Computed values

crystal & space group & method & remark & result \\
\hline
tetragonal intermetallic Mg$_{7}$Zr & I4/mmm & DFT-r2SCAN & - & normalized volume derivative of the magnetic moment, (V/M)(dM/dV) 4.11; incompressibility K 46.3 GPa \\
TaMo3Se2S6 & Pmm2 & r2SCAN+rVV10 & metallic, and in good metals electrons carry most of the heat & B/G 1.58; longitudinal wave speed c$_{L}$ 4.18 km s⁻¹; shear wave velocity 2.45 km s⁻¹; v$_{m}$ 2.72 km s⁻¹; θ$_{Debye}$ 303 K; lower limit of lattice thermal conductivity 0.71 W/(m·K) \\
orthorhombic intermetallic YMnGa & Pnma & DFT-r2SCAN & - & Drude plasma frequency 1.74 eV; root mean square (RMS) electron velocity on the Fermi surface 2.77 ×10⁵ m/s; resistivity–mean free path product (ρλ) 47.4 ×10⁻¹⁶ Ω m²; ω$_{p}$,min 1.65 eV; Drude plasma energy (maximum over directions) 1.82 eV; electrical resistivity times electron mean free path (ρ·λ) for transport along the best axis 43.8 ×10⁻¹⁶ Ω m² \\
monoclinic Y$_{2}$NiPtO$_{6}$ (yttrium nickel platinum oxide) & P2$_{1}$/c & r2SCAN+U & - & electron effective mass m$_{n}$* (density of states) 3.9 m_0; effective DOS N$_{c}$ (T = 300 K) 1.9e+20 cm⁻³; energy of the next same-spin conduction band above the lowest conduction band 0.00 eV; absolute energy difference between the majority- and minority-spin conduction band edges 0.10 eV; hole mass 2.0 m_0; hole density-of-states effective mass 1.4 m_0 \\